DFT results

Crystal	System	Theory	Remark	C_Q(²H) [MHz]	η (EFG)
a-InGaZnO4 cooled at a rate of 3 × 10¹² K/s	H atom (neighbours Ga at 1.56 Å (which has 3 O), Zn at 2.23 Å (4 O); nearest O at 2.52 and 2.56 Å) at an O vacancy holding one H (charge +1; as H on metal; the missing O was bonded to 1 Ga and 2 Zn; nearest metals Ga at 1.5 Å, Zn at 2.0 Å, Zn at 2.6 Å, Ga at 2.9 Å and Ga at 2.9 Å)	LAK on r2SCAN geometries	such values missed their lab check, which had only other elements; a learned potential made the glass; includes a lasting rearrangement of the glass	0.074	0.14